Simulation summary

missing O atom with added N near the SiO₂/Si(001) interface (model 3), at a depth of 0.3 Å in the Si from interface 1 | HISS (remark: one site in one model; includes a wider rearrangement of the stack; its depth differs with its charge; the same calculation in HSE06 missed its lab check) | E_t − E_v (+1/-1), Si 0.75 eV